DFT results

DD-r2SCANH predicts that CdHfO3 [I4/mcm] has a calculated bandgap of 3.07 eV.

r²SCAN predicts that Pd2AgCu2In [No. 187] (P = 4 GPa) has a calculated bandgap of 0.00 eV.

PBEsol+D3(BJ) gives Ca4Zn2N2AsP [No. 6] (keeping the Sr4Zn2N2AsP lattice) a calculated minimum direct band gap of 0.551 eV.

GGA-PBEsol predicts that HgPb3S3Se [No. 47] has a near-Fermi-level density of states (DOS, window half-width ≈ 0.2 eV) of 0.079 states/eV per atom.

LDA gives AgCu3 [No. 12] (+2.4% isotropic strain within the (001) plane) a near-Fermi-level density of states (DOS, window half-width ≈ 0.2 eV) of 0.311 states/eV per atom, an average electron speed at the Fermi level of 9.866 10⁵ m/s, an elastic strain energy of 3.017 meV/atom and an average of the two in-plane principal stresses (tension taken as positive) of 1.111 GPa.

GGA-PBEsol gives LaYMgAl [No. 99] (keeping the LaYAgAl lattice) (remark: doubtful) an average electron speed at the Fermi level of 2.259 10⁵ m/s.

mBEEF predicts that HfPd6Al [No. 65] (ordered variant in Cmmm) has a near-Fermi-level density of states (DOS, window half-width ≈ 0.4 eV) of 0.483 states/eV per atom.

HLE16 predicts that SnMg7S6Se2 [P3m1] has a hole effective mass (harmonic mean over directions) of 5.785 m0.